HgMgS4Zn2 (space group R3m) | DD-RSH-CAM+SOC | computed smallest direct gap 2.446 eV
AsCa3F3 (space group P21/m) | HSE06 hybrid DFT | computed smallest direct gap 1.480 eV
BaBiIO2 (space group I4mm) | DFT (PBEsol) | computed smallest direct gap 2.255 eV
rock-salt GaN, +1% strain applied along the [001] axis | BEEF-vdW | computed smallest direct gap 2.162 eV; vs experimental value: unstrained GaN (wurtzite, P63mc): band gap = 3.39 eV (298 K)
In3GaSeS3 (space group Pm), -3% biaxial strain in the (001) plane | HISS+SOC | computed smallest direct gap 2.997 eV
Cl6LiNa2Rh (space group R3), +0.8% strain applied along the [0001] axis | DFT (PBEsol) | computed smallest direct gap 1.968 eV
GeSi3 (space group P-4m2), at 0.5 GPa | WC | computed smallest direct gap 0.526 eV
Mg4PbSeTe4 (space group I4/mmm), at 2 GPa | HSE06 hybrid DFT | computed smallest direct gap 1.419 eV
BiIn2Ni4SbTi4 (space group I-4), -1.5% biaxial strain parallel to (001), zero out-of-plane strain | HSEsol | computed smallest direct gap 0.584 eV | energy relative to the unstrained cell 8.370 meV/atom | mean in-plane stress, positive in tension -5.540 GPa
BTe (space group R-3m) | PBE0 | computed smallest direct gap 4.006 eV
Ge9Si7 (space group P3m1), +1.6% strain applied along the [0001] axis | r2SCAN meta-GGA | computed smallest direct gap 0.667 eV
BiCuS4Zr (space group Imma) | r2SCAN-L | computed smallest direct gap 0.592 eV
AgAlP2Se5S (space group P1) | RS-DDH | computed smallest direct gap 2.500 eV
Cd3S2Se (space group Immm), at 1 GPa | HSE06 hybrid DFT | computed smallest direct gap 0.705 eV
Ba2LuAgO4 (space group P4/mmm), on the lattice of Ba2ScAgO4 | DD-r2SCANH | computed smallest direct gap 3.441 eV
Ag2O7P2 (space group C2/m), +3.38% shear, axes [001] and [010] | HISS | computed smallest direct gap 0.764 eV | energy relative to the unstrained cell 2.076 meV/atom | shear stress 1.550 GPa